Calculated properties

Experiment gives LiZnAs (F-43m) a band gap of 1.5 eV (direct). With GW (G0W0 from PBE), we obtain for Nowotny–Juza lithium zinc arsenide a computed lowest direct band-gap energy E_dir of 1.428 eV.